Simulation summary

[r2SCAN+rVV10] wurtzite aluminum antimonide (space group P6_3mc, #186): ρ_calc = 4.23 g/cm3, signed distance to the hull of all other phases (positive above) = 7 meV/atom, energy of cohesion = 3.50 eV/atom; vs observed: AlSb (F-43m): density = 4218 kg/m³ (298 K), cohesive energy = 3.52 eV per atom
[DFT-r2SCAN] Ag3Ga3Te2O12 (space group Ia-3d): formation enthalpy = -1.2 eV/atom